DFT results

| crystal | space group | system | functional | remark | calculated band gap E_g [eV] | experimental value |
|---|---|---|---|---|---|---|
| Al2Zn4Sc3 | C2/m | (010) surface plane, t_film = 6.5 Å | DFT-HSE06 | - | 0.00 | - |
| Sr2ZnPBi | P21/m | (010) surface, 6.7 Å film | HISS+SOC | - | 1.17 | - |
| Ag7Au2 | P-62m | (10-10) surface plane, t_film = 20.6 Å | HSE12s | - | 0.00 | - |
| Cr3Rb2CsSe6 | Cm | - | r²SCANh | - | 1.79 | - |
| ZrHf2Sc3N6 | C2/m | (010) surface plane, t_film = 4.8 Å | DFT-r2SCAN | - | 0.00 | - |
| WRh | Pmma | - | DFT-r2SCAN | - | 0.00 | WRh (phase not stated): band gap = 0 eV (a metal, no gap) |
| NiRh2Cs2S4 | - | (110)-cut slab, ca. 8 Å thick, in the ordered crystal's own setting, outermost S sites occupied by O | DFT-r2SCAN | - | 0.00 | - |
| Al4CuPdCa2 | Amm2 | (010) surface plane, t_film = 8.3 Å | DFT-r2SCAN | - | 0.00 | - |
| Al5N3As2 | C2 | - | DFT-r2SCAN | - | 1.41 | - |
| OsLaRa2O6 | Fm-3m | (110) surface plane, t_film = 9.1 Å | DFT-HSE06 | not the ground state; doubtful | 0.33 | - |
| Ni5Ga4Al | P4/mmm | (110) surface, 8.2 Å film | HSEsol | - | 0.00 | - |
| orthorhombic Bi2SiO5 | Cmc21 | - | evGW@r²SCAN | - | 4.33 | - |